amorphous ZrO2 between TiN(001) electrodes with 5.2 more O per nm², Ti atom (bonded to 5 N at 1.92 to 2.14 Å; 2.2 Å from the defect's centre; 0.3 Å into the electrode from the electrode's outer plane) at an O vacancy (1.9 Å into the amorphous ZrO2 from the electrode's outer plane) in a stack by r²SCAN ΔSCF (remark: atoms' shifts narrowly missed their lab check; one small model of the interface; a lower structure may be missing) -> Ti 2p3/2 BE (vs. EF, calibrated to one measured line) 455.30 eV, Ti 2p CLS vs. the average BE in the defect-free electrode interior 0.21 eV
anatase TiO2(001) hydroxylated to 4.7 terminal OH groups/nm², surface Ti atom (bonded to 5 O, and to F of the adsorbate; 1.6 Å below the adsorbate-free surface's top heavy atom; one of 2 alike) beside reacted XeF2 (split into Xe (with no bond to the surface) and 2 × F (on Ti)), adsorbed at a surface density of 0.78 × 10¹⁴ per cm² by HSE06 ΔSCF on r²SCAN+rVV10 geometries (remark: its lab check passed, but had no case like this; the real surface's full reconstruction is left out; its calibration, in a metal, may not carry over; other products may be lower; less sure for a transition metal in a compound) -> Ti 2p3/2 binding energy (referenced to the vacuum level of the adsorbate-free surface, calibrated to one measured line) 463.79 eV